## NaLaZr2O6 in Imm2, #44, +3.6% isotropic strain within the (001) plane
PBEsol results
longest distance from La to its first shell of neighbours: 2.459 Å
strain normal to the (001) plane: -2.765 %

## LaYTe6 in Amm2, #38
PBE+D3(BJ) results
longest distance from La to its first shell of neighbours: 3.373 Å

## LaCN2Cl in P2_1/m, #11, +1.5% isotropic strain within the (001) plane
PBEsol results
longest distance from La to its first shell of neighbours: 2.633 Å
strain normal to the (001) plane: -1.206 %

## La4Y2O9 in C2/m, #12, -2.25% isotropic strain within the (100) plane
r2SCAN results
longest distance from La to its first shell of neighbours: 2.994 Å
strain normal to the (100) plane: 2.712 %